DFT results

cubic Ti2C by DFT-PBEsol -> average volume per atom 13 Å3/atom
rock-salt CaSe (Fm-3m), -1.2% uniaxial strain along [111] by DFT-PBEsol -> average volume per atom 25 Å3/atom
In3Ga2P4As (No. 160), ε_[0001] = -1.5%, uniaxial by DFT-PBE -> average volume per atom 25 Å3/atom
Zn8S5Se3 (No. 156), (0001) biaxial strain, ε = -1% by DFT-PBEsol -> average volume per atom 20 Å3/atom
La2ZrN2S2 (P-6m2) by DFT-PBE -> average volume per atom 21 Å3/atom
Al2PAs (No. 8) by MACE-MPA-0 (machine-learned potential) -> average volume per atom 22 Å3/atom
RuNi2Si6 (P-3m1) by SevenNet-0 (machine-learned potential) -> average volume per atom 14 Å3/atom
InAuSe (P4/mmm) by SevenNet-l3i5 (machine-learned potential) -> average volume per atom 30 Å3/atom
CuNi3In2 (P-6m2), +0.5% biaxial strain in the (0001) plane by SevenNet-l3i5 (machine-learned potential) -> average volume per atom 16 Å3/atom
PtPd5Si3 (No. 38) by DFT-PBEsol -> average volume per atom 14 Å3/atom
ScPb2SbO6 (No. 44) by DFT-PBE -> average volume per atom 14 Å3/atom
LaLuAl2O6 (No. 155) by revPBE -> average volume per atom 11 Å3/atom